Task: estimate the ωB97X-D3(BJ) result for the saddle point of the gas-phase RuF5 + (CH3)2NNH2 → Ru(CH3N(CH3)NH)F4 + HF protolysis step (quartet spin surface).
Answer: d(Ru–F) of the breaking bond 2.06 Å, order of the breaking ruthenium-fluorine bond from Mayer analysis 0.45, d(H–N) of the breaking bond 1.18 Å, order of the breaking hydrogen-nitrogen bond from Mayer analysis 0.58, Ru···N separation in the nascent bond 2.29 Å and Mayer bond order of the developing ruthenium–nitrogen bond 0.40

Task: estimate the ωB97X-D3(BJ) result for the transition state of the gas-phase protolysis RuF5 + HI → RuF4I + HF (quartet path).
Answer: d(Ru–F) of the breaking bond 1.96 Å, order of the breaking ruthenium-fluorine bond from Mayer analysis 0.59, d(H–I) of the breaking bond 1.74 Å, order of the breaking hydrogen-iodine bond from Mayer analysis 0.69, Ru···I separation in the nascent bond 2.73 Å and Mayer bond order of the developing ruthenium–iodine bond 0.77